Formula & Symmetry & Case & Method & Remark & Ionization potential (IP) [eV] \\
\hline
Ba$_4$WO$_7$(2 1 $\bar{1}$) slab & P2$_1$/c & - & DFT (r2SCAN) & - & 3.02 \\
orthorhombic NdCoO3 & Pnma & (112) surface, no spin & DFT (r2SCAN) & 4f levels left out & 5.42 \\
MoO$_2$ (molybdenum dioxide) & P6$_3$/mmc & (0001) facet & r²SCAN+rVV10 & - & 6.65 \\
Tm$_2$O$_2$Se (thulium oxyselenide) & P$\bar{3}$m1 & (01$\bar{1}$1) facet & DFT (r2SCAN) & 4f levels left out & 4.93 \\
La$_2$O$_2$Se (lanthanum oxyselenide) & P$\bar{3}$m1 & (01$\bar{1}$1) facet & DFT (r2SCAN) & - & 4.67 \\
Sr$_3$LuScO$_6$(1 1 1) slab & Cmcm & - & DFT (r2SCAN) & - & 4.46 \\
CaH$_2$ (calcium hydride) & P$\bar{3}$m1 & (0001) facet & r²SCAN+rVV10 & - & 4.87 \\
TlBa$_2$TaO$_6$(11$\bar{2}$0) slab & R$\bar{3}$ & - & DFT (r2SCAN) & - & 6.00 \\